Calculated properties

crystal & symmetry & system & method & remark & result \\
\hline
ScRhCu4 & F-43m, No. 216 & - & PET-OMAD-S (machine-learned potential) & - & arithmetic mean of the Voigt and Reuss shear moduli 57.70 GPa; Hill-averaged Young's modulus 154.1 GPa; single-crystal elastic constant C11 230.8 GPa; single-crystal elastic constant C12 118.2 GPa; single-crystal elastic constant C44 58.65 GPa; VRH Poisson's ratio 0.335 \\
Cd4MgS4Se & R3m, No. 160 & - & DFT-r2SCAN & - & atomic volume 25.5 A^3/atom \\
Sr2PbSnO6 & P21/c & at 12 GPa & MS1 & - & computed lowest direct bandgap 1.934 eV \\
Nb5V & C2/m, No. 12 & - & PBEsol+DMFT & - & largest local d moment surviving at long times in the paramagnet 0.560 Bohr magnetons; highest instantaneous on-site magnetic moment of the d electrons 1.961 Bohr magnetons; quasiparticle mass enhancement 1.227 \\
NaAlP2Se3S3 & P1, No. 1 & - & DFT (LDA) & - & mh* (harmonic average over directions) 0.900 m0; formation energy referenced to the C2 phases of NaAlP2Se6 and NaAlP2S6 5.589 meV per atom \\
MgPd2Cu & Fm-3m, No. 225 & - & DFT-PBEsol & - & single-crystal elastic constant C44 90.31 GPa; free-carrier plasma energy averaged over all directions 5.574 eV; direction-averaged resistivity scaling figure of merit (ρ0λ) 15.09 10⁻¹⁶ Ω m²; VRH Poisson's ratio 0.329; isotropic aggregate VP 4.905 km/s; polycrystalline transverse sound velocity 2.474 km/s \\
Ga3AlN3As & Pm & - & vdW-DF-cx & - & density of states N(E) averaged over approximately EF ± 0.4 eV 0.054 states/eV per atom \\
Sr2In3Sn & Cm, No. 8 & - & r²SCAN+SOC & - & atomic volume 30.2 A^3/atom \\
Rb2I2BrCl3 & R3m & - & DFT-HSE06 & doubtful: it includes the strain energy of another functional's geometry & formation energy referenced to the R-3m phases of RbIBr2 and RbICl2 2.617 meV per atom \\
AgCu3O2 & P2, No. 3 & - & DFT-r2SCAN & without LO-TO splitting & highest optical phonon frequency at Γ 673 cm⁻¹ \\
ordered Ta0.5Nb0.5Bi & Pmm2, No. 25 & biaxially strained by -1% in the (010) plane & DFT-r2SCAN & - & longest Nb–neighbour distance in the first coordination sphere 2.883 angstrom; out-of-plane strain ε⊥ for the (010) orientation 1.321 % \\
Ge4SnSSe4 & R3m, No. 160 & - & DFT-PBEsol & - & lowest optical phonon frequency at Γ (imaginary shown as negative) 45.65 cm⁻¹ \\